First-principles data

NpAl3 [Pm-3m]
functional: r2SCAN
remark: not the ground state
lowest Γ-point phonon frequency excluding acoustic modes (imaginary reported as negative): 183.5 cm^-1

Au₄AgSb [C2/m]
functional: PET-MAD-S 1.6 (machine-learned potential)
remark: doubtful: it relaxed to a cell whose proportions differ from the given one's by over 8%
lowest Γ-point phonon frequency excluding acoustic modes (imaginary reported as negative): 36.01 cm^-1